With r2SCAN, we obtain for a (110)-oriented Hf3ScN4 surface in Pm-3m, #221 (half a plane of Hf2N2 termination above ScHfN2) a surface formation energy of 2.40 J m⁻². With r²SCAN+U, we obtain for a random alloy of NiMgGeO4 in Fd-3m a cell volume per atom of 10.0 A^3/atom. Calculations on N at the P position (N(P)) in Ag3P11 in Cm, #8 (on the 2a site, fractional coordinates 0.81, 0, 0.04) with r²SCAN with HSE06 band edges yield a PL band width W(300 K) for hole capture by the -2 state of 0.31 eV. With HSE06, we obtain for a (100)-oriented Y2P4O13 surface in C2221, #20 (half a plane of O termination above 2 O, from the bulk band edges) an IP of 9.68 eV.